1. subsurface N interstitial in Ti5Si3(0001) (Si/Ti termination), N coverage 10.4 atoms/nm² (5 per cell), most weakly bound atom at its most stable site 2.15–4.3 Å below the surface, the rest staying adsorbed: rev-vdW-DF2 (remark: this method missed its lab check on pure metals; metastable, as a structure with one of the layer's atoms under the surface lies lower; reference state: metastable, as a structure with one of the layer's atoms under the surface lies lower) energy relative to the adsorbed state N* -3.62 eV
2. Cu(111) (clean surface), O atom (bonded to H and C, and to Cu of the surface) of intact adsorbed tBuOH, at a coverage of 1.14/nm²: r2SCAN on r2SCAN+rVV10 geometries Bader charge on O in the ground state -1.19 e, Bader charge of O with the core hole (hole charge included) -1.09 e, ΔN_Bader of the adsorbate (core-hole state minus ground state, overestimates charge transfer) 0.40
3. amorphous indium-gallium oxide (1:2 In:Ga), O atom (bonded to 1 In and 3 Ga; to 1 In and 2 Ga without the defect; 2.89 Å from the defect) at interstitial H (charge -1; as a hydroxyl; nearest metals Ga at 2.3 Å, Ga at 2.5 Å, In at 2.5 Å, Ga at 2.9 Å and In at 3.0 Å): LAK on r2SCAN geometries (remark: such values missed their lab check; a learned potential made the glass; metals trap two of the electrons, and in HSE06 such forms are almost never as stable as charge +1; includes a lasting rearrangement of the glass) ¹⁷O quadrupolar coupling constant C_Q -1.13 MHz
4. surface reaction CHCHCHCHCCHCH_ads → CHCHCCHCHCHC_ads + H_ads on single-crystal Rh(100): RPBE//rev-vdW-DF2 (remark: not checked against measurements) ΔE of reaction with adsorbates at infinite separation -0.08 eV
5. near-interface V_O, a-Al2O3 on bixbyite In2O3(001), bixbyite In2O3, d = 2.5 Å from interface 2, 4 In neighbours: TASK (remark: one site in one model; the same calculation in HSE06 missed its lab check) thermodynamic charge transition level ε(+2/+1) above the valence-band maximum of bixbyite In2O3 2.16 eV, thermodynamic charge transition level ε(+1/0) above the valence-band maximum of bixbyite In2O3 2.24 eV
6. α-Al2O3 (R-3c), gallium-gallium pair (Ga_Al–Ga_Al), charge -1, spin 1/2, about C1 symmetry, nucleus: O with 2 Al at 1.79 to 1.86 Å and 2 Ga at 1.99 to 2.00 Å, 2.0 Å from the atom with the most spin: PBEsol on HSE06 geometries (remark: this charge is never the stable one; the sign means little, as η is near 1) electric quadrupole interaction constant eQV_zz/h of O-17 -1.65 MHz
7. bare hexagonal La2O3(0001), ordered monolayer of the alcohol C8H18O (R-OH → RO* + H*, R = octyl, H* on a surface anion), 2.99 molecules per nm², 2 per cell: BEEF-vdW on rev-vdW-DF2 geometries (remark: this kind of calculation missed its lab check; such changes were mostly too negative; includes a rearrangement of the surface) Φ_coated − Φ_uncoated (step in E_vac at zero band bending) -1.05 eV
8. free-standing HfO2 slab (parent phase: polar orthorhombic Pca21, orientation: (101), cation layers: 8), polar axis: c, adsorbed HCl: 3 per face, cell area: 36 Å²: r2SCAN on r2SCAN+rVV10 geometries (remark: not checked against measurements) energy of the parent bulk crystal relative to the bulk monoclinic (P21/c) phase 61.7 meV per cation
9. a-InGaZnO4 surface at a coverage of 6.9 OH/nm², band of the W-F stretch of F bonded to W (the highest in wavenumber of 3 such; one mode per cell) at the reacting site before the step O-WF5* + H2O → O-WF4(OH)* + HF (earlier: WF6 binds at O-H and loses F as HF), 1.2 nm² supercell: rev-vdW-DF2 (remark: not checked against measurements; one small patch, and a learned potential made the glass) infrared intensity I_⊥ (per cell, field perpendicular to the surface plane) 17 km/mol
10. amorphous In-Ga-Zn oxide (In:Ga:Zn = 1:1:4), Zn atom (with a share of the trapped electrons; neighbours O at 2.01, 2.05 and 2.08 Å; nearest metal Zn at 2.44 Å; 4.5 Å from the defect) at interstitial H (charge -1; as a hydroxyl; nearest metals Zn at 2.3 Å, Zn at 2.5 Å, Zn at 2.5 Å, Zn at 2.6 Å and Zn at 2.9 Å): r²SCAN (remark: not checked against measurements; a learned potential made the glass; metals trap two of the electrons, and in HSE06 such forms are almost never as stable as charge +1; includes a lasting rearrangement of the glass; without the cell's charged background, about 0.2 eV higher per unit of positive charge; with the core hole its sign may differ) Zn 1s BE shift (initial state only) vs. mean Zn BE of the defect-free film 0.68 eV, change in the atom's initial-state Zn 1s binding energy on introducing the defect 0.92 eV
11. formation of cyclo[C(O)CCHCH2CHCCH2CH2]* and H* from cyclo[C(O)CCH2CH2CHCCH2CH2]* on the Pt(111) facet: optB88-vdW//rev-vdW-DF2 (remark: not checked against measurements) ΔE of reaction with adsorbates at infinite separation -0.39 eV
12. SiO2(101) (α-cristobalite, 4.9 single silanols/nm²), band of the rock of CH3 bonded to Si (the highest in wavenumber of 3 such; 3 modes per cell) at the reacting site before the step O-SiMe3* + SiH2Cl2 → O-SiH2Cl* + SiMe3Cl (earlier: SiMe3(NMe2) binds at O-H and loses NMe2 as HNMe2), 1.6 nm² supercell: GGA-PBEsol (remark: such values missed their lab check in r2SCAN+rVV10) harmonic freq. (intensity-weighted avg.) 831 cm^-1